Calculated properties

[r2SCAN] Co2RhPd (P4/mmm): average volume per atom = 13.0 Å3/atom